- CsCl<sub>4</sub>F (C2/m, no. 12): r2SCAN+rVV10 effective mass of holes in a direction inclined at 10° to [101] 1.6 mₑ, hole effective mass along b 17 mₑ, effective mass of holes in a direction inclined at 8° to [10−1] 25 mₑ
- NiRhAsO<sub>6</sub> (P-31c, no. 163): r2SCAN+U bulk modulus K 163 GPa